Calculated properties

Formula, Space group, System, Method, Result, measured
As5 Ga4 In2 Sb1, Cm, -, MACE-MPA-0 (machine-learned potential), arithmetic mean of the Voigt and Reuss shear moduli 25.34 GPa; Hill-averaged Young's modulus 65.49 GPa, -
N2 Nb1 Ti1, I4₁/amd, "Nb_Ti⁰, 32-atom cell", DFT (r2SCAN), "near-Fermi-level density of states (DOS, window half-width ≈ 0.4 eV) 0.455 states/eV per atom", -
Ge1 N4 Si2, P2₁/m, "(010) surface, 7.4 Å film", HSE06@PBE, calculated bandgap energy 2.34 eV, -
magnesium metagermanate ilmenite, -, "(0001) surface, 9.2 Å film", PBE+rVV10L, conduction band minimum below the vacuum level 2.08 eV, -
Co1 Ni1 W2, Pmmm, "(110) surface, 10.9 Å film", revPBE, work function Φ 4.96 eV, -
magnesium silicon phosphide (MgSiP₂), Pna2₁, "(010) surface, 4.0 Å film", PET-OMAD-S (machine-learned potential), γ_surf 0.75 J m-2, -
Al4 Cu1 Pt1, I422, -, EAM (force field), V/N 16.2 Å³ per atom, -
Na2Cu2TeO6, C2/m, -, DFT-PBEsol, largest local magnetic moment (spin contribution) 0.543 Bohr magnetons, -
face-centered tetragonal indium, -, "(001) surface, 13.5 Å film", DFT-PBEsol, calculated bandgap energy 0.00 eV, "bulk In (I4/mmm): band gap 0 eV (a metal, no gap)"
RbLaS2, R-3m, "neutral Rb vacancy, 28-atom cell", DFT-PBEsol, mean outward displacement of first-shell atoms from the defect site 0.070 angstrom; maximum change in position of a host atom 0.082 angstrom, -
Ga2 N1 P1, P3m1, "(112̄0) surface, 7.0 Å film", DFT (r2SCAN), calculated bandgap energy 1.47 eV, -
M'-yttrium tantalate, -, "Liᵢ⁰, 24-atom cell, from the pure elements", DFT-PBEsol, formation energy E_f 1.00 eV, -